Task: estimate the ωB97X-D3(BJ) result for gaseous TaCl4(NiPr2)⁻ (doublet, anion of: tetrachloro(diisopropylamido)tantalum).
Answer: largest Cl-Ta-N angle 124 degrees

Q: What does r²SCAN ΔSCF on HSE06 geometries give for an In atom (bonded to 4 O at 2.04 to 2.20 Å and 2 F at 2.30 to 2.37 Å; bonded to the added F; 4.4 Å into the amorphous In2O3 from the interface) at an O vacancy with added 2 F (charge 0; 5.5 Å into the amorphous In2O3 from the interface) in a stack of amorphous HfO2 film on amorphous In2O3 (remark: atoms' shifts narrowly missed their lab check; one small model of the interface; includes a wider rearrangement of the stack)?
A: The core-level In 3d binding-energy shift (relative to the same atom without the defect) is 0.30 eV.

Q: What does LAK on r²SCAN geometries give for an In atom (bonded to 4 O and 1 H; to 5 O without the defect; 1.92 Å from the defect) at interstitial H (charge -1; as H on metal; nearest metals Ga at 1.7 Å, In at 1.9 Å, In at 2.3 Å, Zn at 3.2 Å and Ga at 3.5 Å) in amorphous oxide with a metal composition of In:Ga:Zn = 3:1:2 (remark: such values missed their lab check, which had only other elements; a learned potential made the glass; usually not the lowest form at this charge)?
A: The quadrupole coupling C_Q of ¹¹⁵In is 169 MHz.

Q: What does r²SCAN give for In on Cd's site next to P on Te's site in zinc-blende CdTe [F-43m] (charge 0, C3v symmetry, atom: the defect's P, with 1 In and 3 Cd as neighbours)?
A: The single-atom (Einstein) wavenumber (stiffest axis, with all other atoms held) is 292 cm-1, the single-atom (Einstein) wavenumber (middle axis, with all other atoms held) is 274 cm-1 and the single-atom (Einstein) wavenumber (softest axis, with all other atoms held) is 273 cm-1.